ωB97M-V//ωB97X-D3(BJ) run on dissociative ionization of gaseous SiF3(OCH2CF3) to SiF3⁺ + OCH2CF3 + 2e⁻ by electron impact (remark: not checked against measurements) finished: 0 K thermochemical threshold energy = 14.40 eV
CCSD(T)//ωB97X-D3(BJ) run on the gas-phase dissociative ionization e⁻ + Si(iPr)F3 → SiF3 + iPr⁺ + 2 e⁻ (remark: not checked against measurements) finished: 0 K thermochemical threshold energy = 11.46 eV
ωB97M-V//ωB97X-D3(BJ) run on gas-phase ion-pair formation e⁻ + ZrF4(PMe3) → ZrF4⁻ + PMe3⁺ + e⁻ (remark: not checked against measurements) finished: 0 K thermochemical threshold energy = 8.07 eV
ωB97M-V//ωB97X-D3(BJ) run on the gas-phase dissociative ionization e⁻ + LaCl3(SMe2) → LaCl3 + Me2S⁺ + 2 e⁻ (remark: not checked against measurements) finished: 0 K thermochemical threshold energy = 9.64 eV
CCSD(T)//ωB97X-D3(BJ) run on the gas-phase dissociative electron attachment e⁻ + CF2=CFCH=CH2 → C2F3⁻ + C2H3, parent molecule: 1,1,2-trifluoro-1,3-butadiene (remark: not checked against measurements) finished: 0 K thermochemical threshold energy = 2.94 eV
CCSD(T)//ωB97X-D3(BJ) run on the gas-phase ion-pair formation e⁻ + SbF → Sb⁺ + F⁻ + e⁻ (remark: not checked against measurements; an atom's spin-orbit lowering may be too small) finished: 0 K thermochemical threshold energy = 9.44 eV
B2GP-PLYP-D3(BJ)//ωB97X-D3(BJ) run on the gas-phase dissociative ionization e⁻ + AlMe2I → AlMe2 + I⁺ + 2 e⁻ (remark: not checked against measurements) finished: 0 K thermochemical threshold energy = 14.03 eV
CCSD(T)//ωB97X-D3(BJ) run on gas-phase dissociative ionization e⁻ + Cu(PMe3) → Cu⁺ + PMe3 + 2 e⁻ (remark: not checked against measurements) finished: 0 K thermochemical threshold energy = 8.69 eV
CCSD(T)//ωB97X-D3(BJ) run on polar dissociation of an isolated NbH4 molecule to NbH3⁺ and H⁻ by electron impact (remark: not checked against measurements) finished: 0 K thermochemical threshold energy = 10.06 eV
r2SCAN-D4//ωB97X-D3(BJ) run on gas-phase dissociative ionization e⁻ + B(SiMe3)Cl2 → BCl2 + SiMe3⁺ + 2 e⁻ (remark: not checked against measurements) finished: 0 K thermochemical threshold energy = 9.81 eV
CCSD(T)//ωB97X-D3(BJ) run on gas-phase negative-ion formation process ZrF + e⁻ → F⁻ + Zr (remark: not checked against measurements; a ground state's spin is unsure; an atom's spin-orbit lowering may be too small) finished: 0 K thermochemical threshold energy = 3.09 eV
PBE0-D3(BJ)//ωB97X-D3(BJ) run on polar dissociation of an isolated CoCl2(AsH3) molecule to CoCl(AsH3)⁺ and Cl⁻ by electron impact (remark: not checked against measurements) finished: 0 K thermochemical threshold energy = 7.57 eV